r2SCAN predicts that Mg8Hg3PdS12 (space group #1) has an E_f of -1.1 eV per atom.

r2SCAN predicts that Hf2TaMn3 (space group #194) has an E_f of -0.1 eV per atom.

r2SCAN gives TbFeSi (space group P4/nmm) an E_f of -0.6 eV per atom.

r2SCAN gives Y2CoGe4 (space group #38) an E_f of -0.7 eV per atom.